First-principles data

InGaZnO<sub>4</sub> quenched into the amorphous state at 270 K ps⁻¹, In atom (bonded to 5 O; to 6 O without the defect; 3.03 Å from the defect) at an O vacancy holding one H (charge +1; as H on metal; the missing O was bonded to 2 In and 2 Zn; nearest metals Zn at 1.7 Å, Zn at 2.0 Å, In at 2.1 Å, In at 3.0 Å and In at 3.5 Å); LAK on r²SCAN geometries (remark: such values missed their lab check, which had only other elements; a learned potential made the glass; the sign means little, as η is near 1); C_Q (e²qQ/h) of ¹¹⁵In 295 MHz
amorphous GaZnO_x (Ga/Zn = 5/1), Ga atom (bonded to 4 O; 3.95 Å from the defect) at interstitial H (charge -1; as a hydroxyl; nearest metals Ga at 2.3 Å, Zn at 2.4 Å, Ga at 2.5 Å, Ga at 2.6 Å and Ga at 2.7 Å); r²SCAN (remark: not checked against measurements; a learned potential made the glass; metals trap two of the electrons, and in HSE06 such forms are almost never as stable as charge +1; includes a lasting rearrangement of the glass; without the cell's charged background, about 0.2 eV higher per unit of positive charge; with the core hole its sign may differ); initial-state Ga 1s core-level binding energy shift relative to the Ga average in the defect-free film 0.20 eV; initial-state Ga 1s core-level binding energy shift relative to the same atom in the defect-free structure 0.02 eV